At the r2SCAN level, CuDyIn (P-62m) shows a volume per atom of 20.7 Å³/atom. According to r2SCAN, Nb2PdTa2 (Fmmm) has a volume per atom of 17.3 Å³/atom.